formula; system; functional; remark; result
InGaZnO4:H (R3m, 6.25% substitution on the O site, [H] = 3.1×10²¹ cm⁻³); crystal with Ga and Zn in separate layers, periodic array of neutral dopants, site beside 1 Ga and 3 Zn, at the undoped r2SCAN lattice, no spin-orbit coupling; TASK on r²SCAN geometries; not checked against measurements; cell volume times rms matrix element of the dopant potential between conduction states separated by 1.12 Å⁻¹ and lying 2.69 eV from the band edge 140 eV Å³
4H-SiC:P (P63mc, 1.56% of C sites, [P] = 7.6×10²⁰ cm⁻³); ordered neutral h-site dopants, 4 Si neighbors, undoped-host lattice (r2SCAN), site sym. 3m, w/o SOC; TASK on r²SCAN geometries; "not checked against measurements; another form is close in energy, and other methods may prefer it"; cell volume times rms matrix element of the dopant potential between conduction states separated by 1.18 Å⁻¹ and lying 0.00 eV from the band edge 89 eV Å³
Si:As (Fd-3m, [As] = 7.7×10²⁰ cm⁻³, 1.56% of Si sites); periodic dopants in charge state q = 0, undoped lattice parameters from r2SCAN, w/o SOC; r²SCAN; not checked against measurements; cell volume times rms matrix element of the dopant potential between conduction states separated by 0.58 Å⁻¹ and lying 0.04 eV from the band edge 24 eV Å³
InGaZnO4:Al (R3m, 25% substitution on the Zn site, [Al] = 3.1×10²¹ cm⁻³); Ga/Zn layer-ordered crystal, periodic neutral dopants, pristine r2SCAN cell, no SOC; r²SCAN; not checked against measurements; cell volume times rms matrix element of the dopant potential between conduction states separated by 1.12 Å⁻¹ and lying 2.69 eV from the band edge 4 eV Å³
F-43m InAs containing 6.6×10²⁰ cm⁻³ of Te_As defects (3.7% of As sites); without spin-orbit coupling, r2SCAN+rVV10 cell size and shape kept as before doping, periodically spaced neutral dopants; TASK on r²SCAN geometries; not checked against measurements; cell volume times rms matrix element of the dopant potential between conduction states separated by 0.60 Å⁻¹ and lying 1.21 eV from the band edge 28 eV Å³
4H polytype of SiC (P6₃mc) with arsenic substituted for 2.08% of its carbon atoms (1.0×10²¹ dopants per cm³); ordered neutral h-site dopants, 4 Si neighbors, undoped-host lattice (r2SCAN), site sym. 3m, w/o SOC; TASK on r²SCAN geometries; "not checked against measurements; another form is close in energy, and other methods may prefer it"; cell volume times rms matrix element of the dopant potential between conduction states separated by 1.18 Å⁻¹ and lying 0.00 eV from the band edge 76 eV Å³
ZnO (P63mc) with Ga on 2.78% of the Zn sites (1.2×10²¹ cm⁻³); periodic array of neutral dopants, at the undoped r2SCAN lattice, no spin-orbit coupling; LAK on r²SCAN geometries; not checked against measurements; cell volume times rms matrix element of the dopant potential between conduction states separated by 0.60 Å⁻¹ and lying 1.05 eV from the band edge 44 eV Å³
SnO2 (space group P42/mnm) with 2.08% of the Sn atoms replaced by Zr (5.7×10²⁰ cm⁻³); periodic dopants in charge state q = 0, undoped lattice parameters from r2SCAN, w/o SOC; r²SCAN; not checked against measurements; cell volume times rms matrix element of the dopant potential between conduction states separated by 0.57 Å⁻¹ and lying 1.07 eV from the band edge 60 eV Å³
4H-SiC:Ge (P63mc, 1.56% of C sites, [Ge] = 7.6×10²⁰ cm⁻³); r2SCAN cell dimensions of the dopant-free crystal, periodic neutral dopants, k site 4-fold coordinated by Si, local point group 3m, spin-orbit effects excluded; TASK on r²SCAN geometries; "not checked against measurements; another form is close in energy, and other methods may prefer it"; cell volume times rms matrix element of the dopant potential between conduction states separated by 1.18 Å⁻¹ and lying 0.00 eV from the band edge 17 eV Å³
β-Ga2O3 (C2/m) with W on 8.33% of the Ga sites (3.2×10²¹ cm⁻³); periodic array of neutral dopants, site beside 6 O, at the undoped r2SCAN lattice, site symmetry m, no spin-orbit coupling; r²SCAN; "not checked against measurements; dopant states pin the Fermi level, so the carrier count is an estimate"; cell volume times rms matrix element of the dopant potential between conduction states separated by 0.87 Å⁻¹ and lying 1.74 eV from the band edge 19 eV Å³
ZnO (P63mc) at a doping level of 1.2×10²¹ cm⁻³ (2.78% substitution of Zn by Ca); periodic dopants in charge state q = 0, undoped lattice parameters from r2SCAN, w/o SOC; TASK on r²SCAN geometries; not checked against measurements; cell volume times rms matrix element of the dopant potential between conduction states separated by 0.60 Å⁻¹ and lying 1.05 eV from the band edge 52 eV Å³
InGaZnO4:Tl (R3m, 11.1% substitution on the In site, [Tl] = 1.4×10²¹ cm⁻³); Ga/Zn layer-ordered crystal, periodic neutral dopants, pristine r2SCAN cell, no SOC; HSE06 on r²SCAN geometries; not checked against measurements; cell volume times rms matrix element of the dopant potential between conduction states separated by 0.73 Å⁻¹ and lying 1.51 eV from the band edge 130 eV Å³